* ScRu2Ge (scandium ruthenium germanide) (P4/mmm, no. 123): r2SCAN formation energy -0.6 eV per atom
* Na5Am3O8 (sodium americium oxide) (R-3m, no. 166): r2SCAN formation energy -2.4 eV per atom